{"compound": "O2PbSn", "space_group": "I-4m2", "system": "2D sheet, 1 ML", "method": "rVV10", "energy of cleavage [J/m^2]": 0.50}
{"compound": "ordered W0.5Mo0.5SSe", "space_group": "Pm", "method": "rev-vdW-DF2", "remark": "doubtful", "effective mass of electrons [m_e]": 0.72}
{"compound": "CdK2O3Zn", "space_group": "P21", "method": "GGA-PBE", "remark": "doubtful: it includes the strain energy of another functional's geometry", "K2Cd2O3–K2Zn2O3 mixing energy (P21/c endmembers as reference) [meV/atom]": -1.711}
{"compound": "anti-PbCl2-type caesium selenide", "system": "neutral vacant Cs site (Va_Cs) (3-fold site), simulation box of 24 atoms", "method": "r²SCAN", "average outward displacement of the defect's nearest neighbors [Å]": 0.263, "largest displacement of a host atom [Å]": 0.374}
{"compound": "C14 Al2Hf(10-10) surface", "system": "t_film = 4.5 Å", "method": "LDA", "calculated band-gap energy [eV]": 0.00}
{"compound": "palladium(111) surface", "system": "t_film = 17.9 Å", "method": "LDA", "DOS near EF (about ±0.2 eV) [states/eV per atom]": 2.200}
{"compound": "rutile (titania)", "system": "(100) surface plane, t_film = 4.6 Å", "method": "GGA-PBE", "calculated smallest valence-to-conduction band gap at the same k-point [eV]": 3.203, "experimental value": "bulk TiO2 (rutile, P42/mnm): smallest direct gap = 3.2 eV"}
{"compound": "beta-germanium(IV) nitride", "system": "neutral Ge interstitial (Ge_i), nitrogen-rich, 42 atoms/cell", "method": "PET-OMat-S (machine-learned potential)", "ΔEf [eV]": 4.06}
{"compound": "rock-salt caesium chloride(001) surface", "system": "t_film = 6.9 Å", "method": "PET-OMat-S (machine-learned potential)", "surface energy per unit area [J/m^2]": 0.08}
{"compound": "In2N3Sc", "space_group": "Immm", "method": "GGA-PBEsol", "volume [Å³/atom]": 12.2}
{"compound": "B2FeNi(010) surface", "space_group": "Pmn21", "system": "t_film = 15.3 Å", "method": "GGA-PBEsol", "remark": "doubtful", "surface energy per unit area [J/m^2]": 2.82}
{"compound": "ordered Hf0.4Zr0.2Ti0.4N", "space_group": "R3m", "method": "LDA", "cell parameter a [Å]": 3.092, "unit-cell parameter c [Å]": 37.77}
{"compound": "CrB-type BaPb(001) surface", "system": "t_film = 12.0 Å", "method": "GGA-PBEsol", "surface energy per unit area [J/m^2]": 0.54}
{"compound": "brucite H2MgO2", "method": "r²SCAN+D3(BJ)", "directional harmonic mean hole mass ⟨1/mh*⟩⁻¹ [m_e]": 1.327}
{"compound": "CoNiSi4(101) surface", "space_group": "P4/mmm", "system": "t_film = 12.3 Å", "method": "revPBE", "DOS near EF (about ±0.2 eV) [states/eV per atom]": 0.259}
{"compound": "La2SSe2", "space_group": "P-6m2", "system": "neutral vacant Se site (Va_Se), simulation box of 35 atoms", "method": "GGA-PBE", "average outward displacement of the defect's nearest neighbors [Å]": 0.218, "largest displacement of a host atom [Å]": 1.247}